Q: What does DFT-r2SCAN give for the vanadium telluride V5Te4 in C2/m, No. 12 (wavelength: 633, thickness: 10)?
A: The reflectance R at λ = 633 nm is 38 %, the −ε′/ε″ (633 nm) is 0.00, the lightness in CIE L*a*b* colour space is 68, the redness (a*) is 0.00, the b* (yellowness/blueness) is -1 and the chroma in the L*a*b* color space is 1.

Task: estimate the r²SCAN+rVV10 result for YCCl in C2/m, No. 12.
Answer: reflectance R at λ = 633 nm 37 %, light transmittance τ_v of a layer of thickness 10 nm under daylight illumination 94 % and difference in reflectivity between polarization directions at a wavelength of 633 nm 84 points

Task: estimate the DFT-r2SCAN result for Nb4SiTe4 in Pbam, No. 55 (wavelength: 633, thickness: 10).
Answer: reflectance R at λ = 633 nm 37 %, −ε′/ε″ (633 nm) 0.00, lightness in CIE L*a*b* colour space 69, redness (a*) -3, b* (yellowness/blueness) 0.00 and chroma in the L*a*b* color space 3

Task: estimate the r²SCAN+rVV10 result for WTa3BC3 in Cmcm, No. 63 (wavelength: 633, thickness: 10).
Answer: reflectance R at λ = 633 nm 57 %, −ε′/ε″ (633 nm) 0.61, lightness in CIE L*a*b* colour space 72, redness (a*) 10, b* (yellowness/blueness) 1 and chroma in the L*a*b* color space 10

Q: What does DFT-PBEsol give for YB5C in P4mm, No. 99 (wavelength: 633, thickness: 10)?
A: The reflectance R at λ = 633 nm is 47 %, the −ε′/ε″ (633 nm) is 0.49, the lightness in CIE L*a*b* colour space is 70, the redness (a*) is 5, the b* (yellowness/blueness) is 12 and the chroma in the L*a*b* color space is 13.

Q: What does r²SCAN+rVV10 give for the calcium chromium nitride Ca3CrN3 in P6_3/m, No. 176 (wavelength: 633, thickness: 10)?
A: The reflectance R at λ = 633 nm is 28 %, the −ε′/ε″ (633 nm) is 0.00, the lightness in CIE L*a*b* colour space is 63, the redness (a*) is -6, the b* (yellowness/blueness) is 11 and the chroma in the L*a*b* color space is 13.

Task: estimate the DFT-PBE result for KGaGe in P63/mmc (wavelength: 633, thickness: 10).
Answer: reflectance R at λ = 633 nm 33 %, −ε′/ε″ (633 nm) 0.00, lightness in CIE L*a*b* colour space 66, redness (a*) 4, b* (yellowness/blueness) -17 and chroma in the L*a*b* color space 18

Task: estimate the r²SCAN+rVV10 result for KCuTiTe3 in Cmcm (wavelength: 633, thickness: 10).
Answer: reflectance R at λ = 633 nm 39 %, −ε′/ε″ (633 nm) 0.00, lightness in CIE L*a*b* colour space 61, redness (a*) 13, b* (yellowness/blueness) 1 and chroma in the L*a*b* color space 13